1. V2PdAu (P4/mmm), on the lattice of V2PdCu: HSE bulk modulus B 325 GPa
2. SrRu2Se6 (P-31m): PET-OMAD-S (machine-learned potential) bulk modulus B 78 GPa
3. K2HgTiSe4 (I-42m): HSE bulk modulus B 23 GPa
4. NiAl2Se4 (C2/m): SevenNet-l3i5 (machine-learned potential) (remark: not the ground state) bulk modulus B 77 GPa